[rev-vdW-DF2] MoCp(CO)(NO) adsorbed on Mo(110) precovered with 11.4 O per nm², 1.75 nm² cell (remark: the layer rearranges into a higher form than its reference, and a lower one may exist; the layer has a lower arrangement that the search missed): net Bader charge on the adsorbate = -0.93 e, work function change on adsorption = -0.77 eV, highest harmonic wavenumber of the adsorbate = 3156 cm-1
[r2SCAN+rVV10] Si(OEt)4 adsorbed on α-cristobalite SiO2(101) with 4.9 Si-CH3 per nm², molecular adsorption, coverage 0.61 nm⁻²: net Bader charge on the adsorbate = 0.00 e, vacuum level shift on adsorption = -0.06 eV
[r2SCAN+rVV10] [AlMe2Cl]2 adsorbed on bare Cu(111), molecular adsorption, coverage 0.67 nm⁻² (remark: at best metastable, as a reacted form is lower in r2SCAN+rVV10): net Bader charge on the adsorbate = -0.04 e, work function change on adsorption = -0.44 eV
[r2SCAN+rVV10] Zr(NEtMe)4 adsorbed on bare Ru(0001), molecular adsorption, coverage 0.63 nm⁻²: net Bader charge on the adsorbate = 0.06 e, work function change on adsorption = -1.70 eV
[rev-vdW-DF2] atomic O adsorbed on Ir(111) precovered with 5.8 CO per nm², 1.03 nm² cell: net Bader charge on the adsorbate = -0.77 e, work function change on adsorption = 0.05 eV, highest harmonic wavenumber of the adsorbate = 497 cm-1
[rev-vdW-DF2] Ru(Me-amd)(CO)2 adsorbed on Al-terminated RuAl(100), Me-amd: N,N'-dimethylacetamidinate (remark: some starts fell apart, so it may be short-lived): net Bader charge on the adsorbate = -3.14 e, work function change on adsorption (one adsorbate per 1.61 nm²) = -0.06 eV, highest harmonic wavenumber of the adsorbate = 3055 cm-1
[rev-vdW-DF2] Rh(111) with adsorbed CH2CH: net Bader charge on the adsorbate = -0.24 e, work function change on adsorption (one adsorbate per 1.01 nm²) = -0.40 eV, highest harmonic wavenumber of the adsorbate = 3069 cm-1
[r2SCAN+rVV10] SiH2 adsorbed on Si(100)-(2×1), with one H on each dimer atom, coverage 0.85 per nm², intact (remark: at best metastable, as a reacted form is lower in r2SCAN+rVV10): net Bader charge on the adsorbate = 0.18 e, vacuum level shift on adsorption = 0.24 eV
[r2SCAN+rVV10] ClF3 adsorbate on a fluorinated m-ZrO2(-111) slab, 18.0 F atoms/nm², molecular adsorption, coverage 0.75 nm⁻² (remark: partly dissociated, with a bond stretched by over 18%; the surface is metastable, as it has a lower form; a bond of the surface opens): net Bader charge on the adsorbate = 0.01 e, vacuum level shift on adsorption = -0.57 eV
[r2SCAN+rVV10] atomic H adsorbed on bare WC(0001), ending in W, coverage 1.14 per nm²: net Bader charge on the adsorbate = -0.58 e, work function change on adsorption = -0.13 eV, magnitude of the adsorbate's Hirshfeld spin moment = 0.00 μB
[r2SCAN+rVV10] Si(nPr)Cl3 adsorbed on bare W(110), molecular adsorption, coverage 0.88 nm⁻² (remark: at best metastable, as a reacted form is lower in r2SCAN+rVV10): net Bader charge on the adsorbate = -0.12 e, work function change on adsorption = -0.93 eV
[r2SCAN+rVV10] AlMe2(OiPr) adsorbed on β-Si3N4(0001) with 6.0 NH2 and 6.0 NH per nm², coverage 0.67 per nm², intact: net Bader charge on the adsorbate = -0.01 e, vacuum level shift on adsorption = 0.78 eV
[r2SCAN+rVV10] SiMeCl3 adsorbed on fluorinated monoclinic HfO2(-111), with 18.3 F per nm², molecular adsorption, coverage 0.76 nm⁻² (remark: the surface is metastable, as it has a lower form): net Bader charge on the adsorbate = 0.04 e, vacuum level shift on adsorption = -0.17 eV
[r2SCAN+rVV10] SiCl4/O-terminated TiN(111), O filling the next N layer, one in three O bearing H, molecular adsorption, coverage 1.08 nm⁻² (remark: an idealized termination): net Bader charge on the adsorbate = 0.01 e, work function change on adsorption = 0.11 eV
[rev-vdW-DF2] Al/Ir-terminated IrAl(110) with adsorbed Ir(CH2CHCH2)2 (remark: a bond is so stretched that an adsorbate may be little more than its pieces; some starts fell apart, so it may be short-lived): net Bader charge on the adsorbate = -0.94 e, work function change on adsorption (one adsorbate per 1.02 nm²) = -1.08 eV, highest harmonic wavenumber of the adsorbate = 3108 cm-1
[r2SCAN+rVV10] RuCp2 adsorbed on fluorinated wurtzite ZnO(10-10), with 11.9 F per nm², coverage 0.75 per nm², intact (remark: the surface is metastable, as it has a lower form; a bond of the surface opens): net Bader charge on the adsorbate = 0.40 e, vacuum level shift on adsorption = -2.17 eV